1. monoclinic (P21/c) Hf0.5Zr0.5O2 with Ca on 6.25% of the cation sites and Ta on 12.5% of the cation sites, stress-free, one quasi-random Hf13Zr13Ta4Ca2O64 cell: r²SCAN+rVV10 (remark: not checked against measurements) energy relative to the polar o-phase (Pca2_1) -52.2 meV per formula unit
2. P42/nmc Hf0.5Zr0.5O2 with 3.12% of the anion sites occupied by N and 3.12% by F, 0 GPa, Hf16Zr16O60N2F2 quasirandom supercell, single configuration: GGA-PBEsol (remark: the same calculation in r2SCAN+rVV10 missed its lab check; the tetragonal cell is distorted, and is tetragonal only on average) energy relative to the polar o-phase (Pca2_1) 49.4 meV per formula unit
3. m-phase HfO2 (P21/c) containing lanthanum at 9.38% and vanadium at 9.38% of all cations, 0 GPa, Hf26La3V3O64 quasirandom supercell, single configuration: DFT-LDA (remark: not checked against measurements; the polar phase is strongly distorted) energy relative to the polar o-phase (Pca2_1) 5.2 meV per formula unit
4. (Ba,Ta)-codoped HfO2 in the non-polar Pbcn phase, with Ba on 6.25% and Ta on 12.5% of cation sites, 0 GPa, Hf26Ta4Ba2O64 quasirandom supercell, single configuration: GGA-PBEsol (remark: not checked against measurements) energy relative to the polar o-phase (Pca2_1) -10.2 meV per formula unit